Computed values

Within HSE06 hybrid DFT, C3H12Li2N6O7S (space group C2/c, monoclinic) is found to have a computed band gap of 7.10 eV.

Ir1 Nb8 (space group Fmmm, orthorhombic) was studied in r2SCAN meta-GGA, where its permittivity at 633 nm (ε1) equals -8.3 and its permittivity at 633 nm (ε2) equals 34.